DFT results

When a V_Al^0 center in Al5C3N in P63mc (Al-rich growth, 2b site at fractional coordinates 1/3, 2/3, 0.3) is calculated with DFT (r2SCAN), the formation enthalpy is 2.96 eV. When the Zr2PdSb3(100) surface in P-4m2 (terminated by a half-occupied layer of ZrSb2 over ZrPdSb) is calculated with DFT (r2SCAN), the change in distance of the outermost Zr atoms from the slab midplane on relaxation is -0.29 Å. We ran r2SCAN with HSE06 band edges on a N_S center in ordered Cd0.5Zn0.5S in Pmc21 (2b site (0.5, 0.35, 0.85)) and found that its unpaired electron count at charge +2 is 1, its unpaired electron count at charge +1 is 0.00, its unpaired electron count at charge 0 is 1 and its unpaired electron count at charge -1 is 0.00. We ran hybrid DFT (HSE06) on the (112) facet of yttrium thiophosphate (YPS4) in I41/acd (terminated by S over a half-occupied layer of S and S, from the bulk band edges) and found that its ionization potential (IP) is 7.21 eV. When the Ta5Ge3(101) surface in I4/mcm (terminated by Ta over Ge) is calculated with DFT (r2SCAN), the isotropic part of the surface stress tensor (positive for tension) is 1.2 N/m. When a Se_i center in ordered MgTe0.5Se0.5 in Cm (growth conditions giving the lowest defect formation energy) is calculated with r2SCAN+rVV10 with HSE06 band edges, the formation energy with the Fermi level at midgap is 2.19 eV. We ran r2SCAN+U+rVV10 on CsMoH2Br8 in P-1 and found that its magnetic moment on the molybdenum atom is 1.06 μB. We ran hybrid DFT (HSE06) on an O_i center in Y6WO12 in R-3 and found that its ε(+2/+1) − E_v is 0.73 eV, its E_c − ε(+2/+1) is 3.81 eV, its ε(+1/0) − E_v is 1.01 eV, its donor ionization energy (+1/0) is 3.53 eV, its ε(0/-2) − E_v is 1.94 eV and its E_c − ε(0/-2) is 2.59 eV. We ran r2SCAN with HSE06 band edges on Cl on S's site in CaB4S7 in Pmn21 (site 4b at 0.12 0.33 0.47) and found that its unpaired electron count at charge +1 is 0.00, its unpaired electron count at charge 0 is 1 and its unpaired electron count at charge -1 is 0.00. When the L12 Mg3In(111) surface (terminated by Mg3In over Mg3In) is calculated with DFT (r2SCAN), the change in distance of the outermost Mg atoms from the slab midplane on relaxation is 0.02 Å and the change in distance of the outermost In atoms from the slab midplane on relaxation is 0.01 Å. When Ba on Sc's site in BaSc2Te4 in Pnma (site 4c at 0.06 0.25 0.39) is calculated with r2SCAN+rVV10 with HSE06 band edges, the acceptor ionization energy (0/-1) is 0.02 eV and the E_c − ε(0/-1) is 1.02 eV. When a Ba_Sb center in BaSbO(BO3) in Pnma is calculated with hybrid DFT (HSE06), the ε(+3/-1) − E_v is 1.69 eV and the E_c − ε(+3/-1) is 3.15 eV. When Mg vacancy in SrMg3TiN4 in I41/a (site 16f at 0.02 0.41 0.56) is calculated with r2SCAN with HSE06 band edges, the FWHM at room temperature of the luminescence from electron capture by a centre of charge -1 is 0.38 eV. When the Ag4Bi2O5(101) surface in Pnna (terminated by BiO over O, from the bulk band edges) is calculated with DFT (r2SCAN), the ionization potential (IP) is 5.04 eV. We ran r2SCAN with HSE06 band edges on stannic sulfide (SnS2) in Fd-3m and found that its p-type pinning energy E_pin(p) − E_VBM is 0.67 eV and its n-type pinning energy below the conduction band minimum is -0.78 eV. When the (111) facet of holmium hexaboride (HoB6) in Pm-3m (terminated by 3 B over Ho) is calculated with DFT (r2SCAN), the surface energy γ is 1.40 J/m². We ran DFT (r2SCAN) on a self-trapped hole in CaMg(AsO4)F in C2/c and found that its E_trap is 1.13 eV, its E_t − E_v is 2.75 eV and its lattice deformation energy is 1.62 eV. We ran DFT (r2SCAN) on the TiPd6In(001) surface in P4/mmm (terminated by 2 Pd over TiPd and, on the other side, terminated by PdIn over 2 Pd) and found that its avg. surface energy γ_s is 1.40 J/m² and its tensile surface stress averaged over both faces and all in-plane directions is 1.6 N/m. When the (011) surface of TmNiC2 in Amm2 (ending in half a plane of Tm over Ni) is calculated with DFT (r2SCAN), the work function φ is 2.53 eV. When an Al_Sn center in ZnSnSbAs in Cc (growth conditions giving the lowest defect formation energy) is calculated with r2SCAN+rVV10 with HSE06 band edges, the formation energy with the Fermi level at midgap is 0.18 eV. When the orthorhombic antiperovskite Ca3GeO(100) surface in Pnma (terminated by Ca over CaGeO, from the bulk band edges) is calculated with hybrid DFT (HSE06) (remark: The ionisation energy lies outside the usual range, so it may be wrong), the ionization potential (IP) is 1.83 eV. We ran r2SCAN+rVV10 with HSE06 band edges on Ni on Mg's site in MgCd3Se4 in P-43m and found that its unpaired electron count at charge +1 is 3, its unpaired electron count at charge 0 is 2 and its unpaired electron count at charge -1 is 1. We ran hybrid DFT (HSE06) on the CrTaF6(001) surface in I4/mmm (terminated by F over CrTaF4, from the bulk band edges) and found that its E_vac − E_CBM is 2.68 eV. When a Be_B center in RbZn2(BO3)Cl2 in R32 is calculated with r2SCAN with HSE06 band edges (remark: further charges may be stable), the ZPL position for electron capture by a center of charge 0 is 3.50 eV, the relaxation energy E_rel (electron capture, initial charge 0) is 0.97 eV, the average phonon energy for electron capture in charge state 0 is 76 meV, the classical electron capture barrier ΔE_b (initial charge 0) is 1.66 eV, the emission peak energy for radiative electron capture in charge state 0 is 2.54 eV and the FWHM at room temperature of the luminescence from electron capture by a centre of charge 0 is 0.67 eV.